Simulation summary

r²SCAN+rVV10 gives trigonal Hf<sub>2</sub>HgB<sub>2</sub>Te (P-3m1, trigonal) a ΔH<sub>f</sub> of -0.67 eV per atom.
r²SCAN gives rhombohedral strontium tantalum nitride SrTaN<sub>2</sub> (R-3m, rhombohedral) a ΔH<sub>f</sub> of -1.21 eV per atom.
r²SCAN+rVV10 gives Ga2IBr (Amm2) a ΔH<sub>f</sub> of -0.50 eV per atom.
r²SCAN gives tetragonal CeAsN (P4/nmm, tetragonal) a ΔH<sub>f</sub> of -1.31 eV per atom.
r²SCAN predicts that hexagonal Ca-Mg-Ga compound CaMgGa (P-62m, hexagonal) has a ΔH<sub>f</sub> of -0.40 eV per atom.
r²SCAN predicts that cubic Th-Be compound ThBe<sub>13</sub> (Fm-3c, cubic) has a ΔH<sub>f</sub> of -0.17 eV per atom.
r²SCAN gives NaLiW2N2F8 (P-4) a ΔH<sub>f</sub> of -2.42 eV per atom.
r²SCAN predicts that cubic sodium iridium silicide NaIrSi (P2<sub>1</sub>3, cubic) has a ΔH<sub>f</sub> of -0.18 eV per atom.
r²SCAN gives BaCaTi2O6 (R3) a ΔH<sub>f</sub> of -3.39 eV per atom.
r²SCAN gives trigonal tin chloride SnCl<sub>3</sub> (P312, trigonal) a ΔH<sub>f</sub> of -1.12 eV per atom.
GGA-PBE predicts that BaGa2Ge2 (I4/mmm) has a ΔH<sub>f</sub> of -0.37 eV per atom.
r²SCAN+rVV10 predicts that monoclinic Cd<sub>7</sub>Se<sub>6</sub>Cl<sub>2</sub> (Pm, monoclinic) has a ΔH<sub>f</sub> of -0.81 eV per atom.
r²SCAN gives tetragonal Li-Ti-Cu compound Li<sub>2</sub>TiCu (P4/nmm, tetragonal) a ΔH<sub>f</sub> of -0.02 eV per atom.
r²SCAN+rVV10 predicts that rhombohedral KNb(BO<sub>3</sub>)<sub>2</sub> (R-3, rhombohedral) has a ΔH<sub>f</sub> of -2.71 eV per atom.
r²SCAN+rVV10 predicts that rhombohedral potassium gold antimonide K<sub>3</sub>Au<sub>3</sub>Sb<sub>2</sub> (R-3m, rhombohedral) has a ΔH<sub>f</sub> of -0.51 eV per atom.
r²SCAN+rVV10 predicts that Hg(IO3)2 (P21) has a ΔH<sub>f</sub> of -0.37 eV per atom.